normal Si-Si bond with added sulfur near the Si(001)/SiO₂ interface in model 2, 1.9 Å from interface 1 on the Si side by r2SCAN (remark: one site in one model; shallow levels aren't counted; the passivant doesn't stay bonded at the defect; the defect moves or rebonds away from this site) -> stable charge across the gap of Si 0.00 e